ordered K₀.₂₅Li₁.₇₅O (P4̄3m) by LAK (remark: doubtful: it includes the strain energy of another functional's geometry) => formation energy -1.71 eV/atom
In4S2SeTe3 (Imm2) by DFT (r2SCAN) => formation energy -0.32 eV/atom
Zn₂Pd₃Ti (P4/mmm) by AM05 (remark: doubtful: it includes the strain energy of another functional's geometry) => formation energy -0.57 eV/atom
Mg₂HgSeSTe (Cm) by DFT (r2SCAN) => formation energy -1.00 eV/atom
Ni9AgAu2C3 (P-3m1) by DFT (r2SCAN) (remark: doubtful) => formation energy 0.09 eV/atom
GaAl₇Cd₆Pt₂Sr₄ (I4̄2m) by DFT (r2SCAN) => formation energy -0.40 eV/atom
L21 GaCu₂Sc by hybrid DFT (HSE06) (remark: doubtful: it includes the strain energy of another functional's geometry) => formation energy -0.43 eV/atom
MoWTa₃ (C2/m) by SevenNet-0 (machine-learned potential) => formation energy -0.22 eV/atom
InRh₃Mg₃ (R3̄m) by hybrid DFT (HSE06) => formation energy -0.66 eV/atom
SnHf₃Se₆Te₂ (Cm) by OFR2 (remark: doubtful: it includes the strain energy of another functional's geometry) => formation energy -1.04 eV/atom
Al₄Cu₂Ir (Cmmm) by vdW-DF3-opt2 (remark: doubtful: it includes the strain energy of another functional's geometry) => formation energy -0.47 eV/atom
AgNb₂F₁₂ (P1̄), 2D form, 1 layer by DFT (r2SCAN) (remark: doubtful: it includes the strain energy of another functional's geometry) => formation energy -2.91 eV/atom
Lu6Al2N (Fm-3m) by hybrid DFT (HSE06) => formation energy -0.59 eV/atom
Bi₂Mg₄Ba₄SbAsH₄ (Pm) by WC => formation energy -0.81 eV/atom
Sn₂VMnSe₈ (P1̄) by DFT (r2SCAN) (remark: not the ground state; doubtful: it includes the strain energy of another functional's geometry) => formation energy -0.53 eV/atom
PtBaSi₃ (I4mm) by DFT (r2SCAN) => formation energy -0.64 eV/atom